{"compound": "non-crystalline InGaZnO4", "system": "O atom (neighbours Ga at 1.82 Å (which has 4 O), Zn at 1.92 Å (4 O), Zn at 2.01 Å (4 O); 3.04 Å from the defect) at an O vacancy holding two H (charge 0; as two H on metals; the missing O was bonded to 1 Ga and 3 Zn; nearest metals Zn at 1.7 Å, Zn at 1.9 Å, Zn at 2.5 Å, Ga at 3.1 Å and In at 3.4 Å)", "method": "HSE06 on r2SCAN geometries", "remark": "such values missed their lab check; a learned potential made the glass", "C_Q(¹⁷O) [MHz]": 4.97, "asymmetry ηQ of the quadrupole coupling tensor": 0.83}